DFT results

r²SCAN gives BaCuGa [P63/mmc] a volume per atom of 26.7 Å^3/atom. r2SCAN+rVV10 predicts that ordered Rb₀.₅Li₀.₅Sn [R-3m, rhombohedral] has a net magnetic moment μ of 0.00 μB per atom. HSE06 gives tin(IV) oxide [P2$_{1}$/c, No. 14] a heat of formation of -1.67 eV/atom. Experiment gives SnO2 (rutile, P42/mnm) a formation enthalpy of -138.8 kcal/mol. r2SCAN+rVV10 predicts that cuprous tetrafluoroborate [Pbca, No. 61] has a heat of formation of -2.41 eV/atom. r²SCAN gives ZnBi$_{12}$O$_{20}$ [I23, No. 197] (remark: the magnetic order is undecided) a net magnetic moment μ of 0.05 μB per atom. r²SCAN gives InY$_{3}$Se$_{6}$ [Pnnm, No. 58] a B$_{0}$ of 71 GPa. r2SCAN+rVV10 gives rubidium tribromoplumbate [Cmcm, No. 63] a B$_{0}$ of 21 GPa. r²SCAN predicts that Sc2HfN [P3m1] has a volume per atom of 17.4 Å^3/atom.